Compound & Space group & Method & Result \\
\hline
LiFeSe$_2$O$_8$ & C2/m, No. 12 & r2SCAN+U & 44 component of the elastic stiffness tensor in Voigt notation 30.2 GPa; 55 component of the elastic stiffness tensor in Voigt notation 39.2 GPa; 66 component of the elastic stiffness tensor in Voigt notation 40.1 GPa; 15 component of the elastic stiffness tensor in Voigt notation 14.3 GPa; 25 component of the elastic stiffness tensor in Voigt notation 13.3 GPa; 35 component of the elastic stiffness tensor in Voigt notation 18.8 GPa \\
InNaGe$_2$Cl$_8$ & P$\bar{1}$, No. 2 & r2SCAN+rVV10 & EFG tensor eigenvalue V$_{zz}$ for Na -0.67 ×10²¹ V/m²; asymmetry parameter of the electric field gradient at Na 0.36; magnitude of the Na quadrupole coupling constant 1.69 MHz; highest nuclear quadrupole resonance frequency of sodium 0.865 MHz; EFG tensor eigenvalue V$_{zz}$ for In -10.5 ×10²¹ V/m²; asymmetry parameter of the electric field gradient at In 0.27 \\
Al$_8$MoSc$_3$ & R3m, No. 160 & r2SCAN & bulk modulus K 110 GPa \\
Al$_2$PtCo & P4/mmm, No. 123 & r2SCAN & μ_0M_s 0.20 T; Fermi-level spin polarization 22 % \\
ScCuSrTe$_3$ & Cmcm, No. 63 & r2SCAN+rVV10 & electron mass parallel to the a-axis 0.34 m_e; effective electron mass in the b direction 1.1 m_e; c-axis electron effective mass 1.3 m_e \\
Al$_4$Fe$_8$U & I4/mmm, No. 139 & r2SCAN & E$_{form}$ -0.13 eV per atom \\
CaGaSb & Cmcm & r2SCAN+rVV10 & density of electronic states at ε$_F$ 0.083 per eV per atom \\
In$_2$Ir$_3$Hf$_2$ & R$\bar{3}$m, No. 166 & r2SCAN & volume 18.8 Å³/atom \\
Ag$_3$CaBa & Cmcm, No. 63 & r2SCAN & volume 28.6 Å³/atom \\
Hg$_2$Na & P6/mmm, No. 191 & r2SCAN & lightness in the CIE L*a*b* color space 83; a* (CIELAB colour) 1; colour coordinate b* 11; C* 11 \\
Sn$_4$Ni$_2$LaSr & Amm2, No. 38 & r2SCAN & E$_{form}$ -0.61 eV per atom \\
orthorhombic FeLuO$_3$ & - & r2SCAN+U & E(VB) − E(VB−1) in the spin channel of the valence-band maximum 0.00 eV \\
SnGa & Cmcm, No. 63 & r2SCAN & resistivity–mean free path product along the worst axis 9.76 ×10⁻¹⁶ Ω m² \\
ZrSiP$_2$ & Pm, No. 6 & r2SCAN & bulk modulus K 120 GPa \\
Ti2NbSi & P4/mmm & r2SCAN & bandwidth of hyperbolic dispersion 0.00 eV; average interband ε₂ between 800 and 2500 nm 39 \\
Zr$_2$MgSc & P4mm, No. 99 & r2SCAN & magnitude of the Mg quadrupole coupling constant 2.27 MHz; highest nuclear quadrupole resonance frequency of magnesium 0.681 MHz \\